Simulation summary

crystal	space group	system	functional	E_strained − E_unstrained [meV per atom]	uniaxial stress (tension positive) [GPa]
Ca2H3Br	P-3m1, No. 164	uniaxially strained by +1.6% along [0001]	DFT-PBEsol	0.926	1.279